We ran LAK on r²SCAN geometries on an O atom (bonded to 1 In, 1 Ga and 2 Zn; 2.96 Å from the defect) at an O vacancy holding one H (charge +1; as H on metal; the missing O was bonded to 1 In, 1 Ga and 1 Zn; nearest metals Zn at 1.7 Å, In at 2.1 Å, Ga at 2.5 Å, Ga at 3.0 Å and Zn at 3.6 Å) in non-crystalline In–Ga–Zn oxide with [In]:[Ga]:[Zn] = 2:1:1 (remark: such values missed their lab check; a learned potential made the glass; includes a lasting rearrangement of the glass) and found that its quadrupole coupling C_Q of ¹⁷O is -2.14 MHz. When Si-O scission by HF with HCl (aqueous, SiO2 modeled as the cluster Si(OH)3-OSiH3) (3 more waters included explicitly, 1 mol dm⁻³ etchant with its components already associated, proceeds associatively) is calculated with PBE0-D3(BJ)/SMD//B3LYP-D4 (remark: this method missed its lab check), the Gibbs energy barrier at 25 °C (largest rise from the reactants or any minimum reached first) is 60.2 kJ/mol and the log10 of the Eyring rate per bond in s⁻¹ (25 °C, 1 mol/L of preassociated etchant) is 2.3. When the reaction SiCl2* → SiCl* + Cl* (decomposition of an adsorbed fragment; the group's Cl moves to a surface Ge atom that is bonded to its site) bridging neighbouring atoms of two dimers in one row (Ge and Ge) on (001)-(2×1) surface of Si with a Ge surface layer one atom thick, clean away from the reaction site (lateral cell area of 2.36 nm²) is calculated with transition-state theory on RPBE//r²SCAN+rVV10 (remark: r2SCAN+rVV10 missed its lab check on barriers; the reference surface relaxed to a lower form), the log10 of the rate constant of crossing the barrier in s⁻¹ (400 °C) is 7.9, the log10 of the rate constant of crossing the barrier in s⁻¹ (600 °C) is 9.0, the log10 of the rate constant of crossing the barrier in s⁻¹ (800 °C) is 9.7 and the log10 of the rate constant of crossing the barrier in s⁻¹ (1000 °C) is 10.2. When gaseous As(NMe2) (name: (dimethylamido)arsenic) is calculated with B2GP-PLYP-D3(BJ)//ωB97X-D3(BJ) (remark: not checked against measurements; a ground state's spin is unsure; spin-contaminated), the vertical ionization energy is 7.15 eV and the adiabatic ionization energy is 6.84 eV.